Task: estimate the LDA result for Vac_{Hf}⁰ (site 2 of 2) in Hf₂GaC (space group R3m) (supercell of 28 atoms).
Answer: DOS near EF (about ±0.4 eV) 0.450 states/eV per atom

Task: estimate the HSE06 result for Ba₄FeBi₃O₁₂ (space group Im3̄m) (remark: doubtful).
Answer: DOS near EF (about ±0.4 eV) 0.091 states/eV per atom and spin polarization ratio near the Fermi energy -23.38 %

Task: estimate the PBEsol result for In_{Au} (site 2 of 5) in Au₁₂Ag₃Al (space group P4/mmm) (substituted fraction x = 1/24).
Answer: DOS near EF (about ±0.4 eV) 0.288 states/eV per atom

Q: What does HSE06 give for In_{Bi} in Y₆CuBi₂ (space group P31m) (substituted fraction x = 1/6)?
A: The DOS near EF (about ±0.4 eV) is 0.593 states/eV per atom, the spin polarization ratio near the Fermi energy is 12.73 %, the total spin magnetic moment of the cell is 14.91 Bohr magnetons and the maximum spin magnetic moment on a single atom is 0.518 Bohr magnetons.